DFT results

According to r2SCAN meta-GGA, La4MgGa3 (P4/mmm) has a CIELAB lightness L* of 81, a redness (a*) of -1, a CIE b* of -3 and a chroma (C*ab) of 3.
According to r2SCAN+rVV10, C3H7FeN2O2S (#2) has a C45 of -1.7 GPa, a C46 of -1.1 GPa and a C56 of -0.8 GPa.
According to r2SCAN meta-GGA, La4Y5Sc2 intermetallic (#12) has a d ln M/d ln V of 2.94 and an inverse volume compressibility of 33.5 GPa.
According to r2SCAN meta-GGA, LuPtAl intermetallic (#62) has an intraband plasma frequency of 3.91 eV, a Fermi velocity vF (rms) of 5.33 ×10⁵ m/s, a λ × ρ0 of 18.5 ×10⁻¹⁶ Ω m², a ħω_p,min of 3.17 eV, a maximum Drude plasma frequency of 4.26 eV and a ρ0λ along the best axis of 15.8 ×10⁻¹⁶ Ω m².
At the r2SCAN meta-GGA level, Sr2Mg2Au intermetallic (#15) shows a formation energy of -0.34 eV atom⁻¹.
At the r2SCAN meta-GGA level, SmPdCd (P-62m) shows a CIELAB lightness L* of 77, a redness (a*) of -1, a CIE b* of 6 and a chroma (C*ab) of 6.
At the r2SCAN meta-GGA level, TiVCr intermetallic (#38) shows a formation energy of 0.07 eV atom⁻¹.
According to r2SCAN meta-GGA, TiNb2Zn6 (P6/mmm) has an unscreened Drude ħω_p of 3.05 eV, a minimum principal-axis bare plasma energy ħω_p,min of 2.25 eV, a lowest plasmon energy of 16.34 eV, a solar absorptance of an opaque sample of 46 %, a luminous transmittance T_lum for a 10 nm thin film of 24 % and a width of the photon-energy range with hyperbolic dispersion of 0.00 eV.
At the r2SCAN+rVV10 level, BrF2KSn (#11) shows a valence-band separation Ev1 − Ev2 of 0.30 eV.
At the r2SCAN+U+rVV10 level, Ag2CuBr6 (silver copper bromide) (#14) shows a dNN(Cu–Br) of 2.41 Å and a dNN(Ag–Br) of 2.55 Å.
At the r2SCAN meta-GGA level, CaYSn2 intermetallic (#38) shows a C11 of 103 GPa, a C12 of 44.1 GPa, a C13 of 22.5 GPa, a C22 of 99.9 GPa, a C23 of 23.9 GPa and a C33 of 116 GPa.
According to r2SCAN+rVV10, Na3La3SnS8 (sodium lanthanum tin sulfide) (#166) has an energy above the convex hull of 71 meV/atom, an energy of cohesion of 4.72 eV atom⁻¹, a calculated density of 3.70 g cm⁻³ and a SOC-corrected formation energy of -1.772 eV atom⁻¹.
At the r2SCAN+U shifted to the HSE06 gap level, stillwellite (BCeO5Si) (#144) shows a photon energy hν at the 1 per micron onset of direct absorption of 4.95 eV, a computed energy difference ΔE (absorption onset minus band gap) of 0.26 eV, a photon energy hν at the 10 per micron onset of direct absorption of 8.08 eV, an optical absorption coefficient for vertical transitions at a wavelength of 589 nm of 0.00 per μm and a limiting efficiency of a 0.5-micrometre-thick solar cell based on the direct absorption spectrum of 0.0 %.
At the r2SCAN meta-GGA level, LiAgCuCl4 (lithium silver copper chloride) (#74) shows a ΔE to next VB (same spin) of 0.00 eV.
According to r2SCAN with spin–orbit coupling, Fe2Sb (iron antimonide) (#129) has an orbital moment of Sb for c-axis magnetisation of 0.003 μ_B and a Sb orbital magnetic moment (spin quantization axis along a) of 0.004 μ_B.
According to r2SCAN meta-GGA, YPd4Sn12 intermetallic (#204) has an average volume per atom of 24.6 Å3/atom.
According to HSE06 hybrid DFT, At4K2Pd (#123) has a computed minimum vertical gap between the valence and conduction bands of 1.44 eV, a computed SOC-corrected band gap of 0.66 eV and a computed direct band gap with SOC of 1.22 eV.
At the r2SCAN shifted to the HSE06 gap level, NaOPaSe2 (#63) shows a refractive index n (λ → ∞) of 2.71, a high-frequency relative permittivity of 7.34, a refractive index at a wavelength of 589 nm of 3.34, a long-wavelength birefringence of 0.694, a birefringence Δn at 589 nm of 1.360 and a photon energy hν at the 1 per micron onset of direct absorption of 1.74 eV.
At the r2SCAN meta-GGA level, barium tellurite (#11) shows a mean atoms-in-molecules (AIM) charge on Ba of 1.66 e, a mean atoms-in-molecules (AIM) charge on Te of 2.21 e and a mean atoms-in-molecules (AIM) charge on O of -1.29 e.
According to r2SCAN meta-GGA, Gd2Fe17N3 (R-3m) has a magnetic moment of 1.39 μ_B/atom.
At the r2SCAN+rVV10 shifted to the HSE06 gap level, ClHILa (#186) shows a photon energy hν at the 1 per micron onset of direct absorption of 4.59 eV, a computed energy difference ΔE (absorption onset minus band gap) of 0.07 eV, a photon energy hν at the 10 per micron onset of direct absorption of 4.83 eV, an optical absorption coefficient for vertical transitions at a wavelength of 589 nm of 0.00 per μm and a limiting efficiency of a 0.5-micrometre-thick solar cell based on the direct absorption spectrum of 0.0 %.
At the r2SCAN+rVV10 level, C30H34 (#2) shows a density-of-states mass of conduction electrons of 3.3 m0, an effective conduction band density of states (300 K) of 1.5e+20 per cm³, an energy separation to the next conduction band of 2.18 eV, a hole effective mass mp* of 3.2 m0, a density of states effective mass of holes of 6.1 m0 and a VB effective density of states at 300 K of 3.8e+20 per cm³.
At the r2SCAN meta-GGA level, MnAu4Zn7 intermetallic (#2) shows a (ρλ)_max (worst transport axis) of 22.2 ×10⁻¹⁶ Ω m².
At the r2SCAN meta-GGA level, Cu2MgV2O8 (P21/c) shows a formation energy of -2.09 eV atom⁻¹.